| Formula | Method | r(Ta–H) for the bond formed in the first product [Å] | First-product Mayer bond order for the newly created Ta–H bond | q_Ta (Hirshfeld, product 1) [e] | Newly formed H–F bond distance in product 2 [Å] | Mayer bond order (MBO) of the newly formed H–F bond in the second product |
|---|---|---|---|---|---|---|
| gas-phase proton-transfer reaction TaH3F2 + H2 → TaH4F + HF | ωB97X-D3(BJ) | 1.76 | 0.97 | 0.68 | 0.93 | 0.97 |